DFT results

HSE06+D3(BJ)//r²SCAN+rVV10 run on Mo_6 cluster on monolayer MoTe₂, best structure from the search, no reaction with the substrate (remark: the same calculation in r2SCAN+rVV10 missed its lab check; an atom lies within the surface; includes the cost of raising sunken adatoms to the surface; rests on an intact structure that is metastable against reacting with the surface; the program warned about an electronic state) finished: binding energy per atom against isolated adatoms (positive if bound) = -0.57 eV
r²SCAN with half a core hole run on amorphous In-Ga-Zn oxide (In:Ga:Zn = 2:1:2), O atom (neighbours In at 2.09 Å (which has 5 O), In at 2.12 Å (4 O), In at 2.23 Å (6 O), In at 2.47 Å (7 O); 2.52 Å from the defect) at an O vacancy (charge 0; the missing O was bonded to 3 In; nearest metals In at 1.8 Å, In at 1.9 Å, In at 2.5 Å, In at 3.2 Å and Zn at 3.5 Å), 1 eV broadening, energy scale calibrated to ZnO's measured peak (remark: such values missed their lab check; a learned potential made the glass) finished: onset of the O K-edge absorption (where the cross-section reaches 0.25 Mb) = 531.02 eV, centroid of the O K-edge absorption (over 528 to 548 eV) = 538.15 eV, peak energy of the O K-edge absorption (1st of 3 peaks) = 533.7 eV, peak energy of the O K-edge absorption (2nd of 3 peaks) = 538.5 eV, peak energy of the O K-edge absorption (3rd of 3 peaks) = 542.9 eV
HSE06-D3(BJ)//r²SCAN+rVV10 run on OH-terminated wz-CoO(0001), 5.7 bridge-bonded OH per nm², a model for cobalt's native oxide, H2O adsorbed on a full inhibitor layer of acetylacetone (enol) (bound by Hacac + OH* → C5H7O2* + H2O; 2.8 per nm²), surface cell area 1.40 nm² (remark: r2SCAN+rVV10 missed its lab check on layers' densities and losses; includes a rearrangement of the surface) finished: molecular adsorption energy (negative if bound) = -0.92 eV
r²SCAN on HSE06 geometries run on bixbyite In2O3 in Ia-3, Mn on In's site, charge +1, spin 3/2, on the In site with 6 O at a mean 2.18 Å, about S6 symmetry, nucleus: O with 4 In at 2.11 to 2.23 Å, 4.02 Å from the atom with the most spin, mean of 6 alike finished: quadrupole coupling eQVzz/h of ¹⁷O = 1.61 MHz, net spin on the atom (in its Voronoi cell) = 0.000 electrons
PBEsol on rescaled r²SCAN geometries run on Al in Fm-3m, cleavage through a sheet of Mg on Al sites in the (111) plane, 3.63 Mg per nm² or 1 per 4 primitive cells of the plane, neutral cell, cut between atomic planes 2.30 Å apart (remark: not checked against measurements) finished: relaxed work of separation (both faces together) = 1.779 J/m²
r2SCAN run on ZrO₂:Sm (Pca2₁, 12.5% cation-site substitution, 3.12% of O sites vacant for charge balance), zero pressure, one Zr₂₈Sm₄O₆₂ SQS (remark: not checked against measurements; a more distorted form of the stress-free polar phase is lower) finished: Hill bulk modulus = 197 GPa, Hill shear modulus = 85 GPa
HSE06 ΔSCF on r²SCAN+rVV10 geometries run on bare α-Al2O3(0001), surface O atom (bonded to H and 3 Al; 0.1 Å below the adsorbate-free surface's top heavy atom) beside reacted H2S (split into SH (on Al) and H (on O)), coverage 0.73 per nm² (remark: its lab check passed, but had no case like this; other products may be lower) finished: core-level O 1s binding energy (from the vacuum level of the adsorbate-free surface, calibrated to one measured line) = 537.75 eV, core-level O 1s binding-energy shift (relative to the substrate's own line) = 2.51 eV
RPBE run on ruthenium impurity at the CSL Σ5 (310)[001] symmetric tilt boundary in fcc iridium, areal solute density 1/0.94 nm⁻² (remark: only its sign in r2SCAN was checked against measurements) finished: Rice-Wang change in the work of separation per solute atom (negative if embrittling) (solute at its most stable site on either fracture surface) = 0.01 eV